DFT results

compound  theory  remark  E(substitutional W) − E(most stable W state there) [eV]  ΔE_int for W (interstitial or interstitialcy, relative to the most stable W state there) [eV]
W diffusion along the Σ5(210)[001] symmetric tilt GB in bcc Mo  RPBE  the same calculation in r2SCAN missed its lab check  0.00  1.99